Calculated properties

DFT (r2SCAN) predicts that an O vacancy with added N near the interface of Al2O3 on GaN(0001) (1.1 Å into the amorphous Al2O3 from interface 2, the N face, (000-1), of GaN against Al2O3) (remark: one site in one model; shallow levels aren't counted) has a most stable defect charge state with the Fermi energy at the valence-band maximum of GaN of 0.00 e and a charge state with the lowest formation energy for E_F at the CBM of GaN of -1 e. r2SCAN+rVV10 gives the band of the Ta-O stretch of OH bonded to Ta (mixed with the bend of OH bonded to Ta; the higher in wavenumber of 2 such; one mode per cell) at the reacting site before the step Ta-O-H* + HfCl4 → Ta-O-HfCl3* + HCl (earlier: TaCl5 binds at O-H and loses Cl as HCl, then H2O replaces the grafted group's Cl with OH, releasing HCl (four times)) on α-cristobalite SiO2(101) with 4.9 single silanols per nm² (1.6 nm² cell) (remark: not checked against measurements) an infrared band strength per cell for out-of-plane polarisation of 56 km/mol.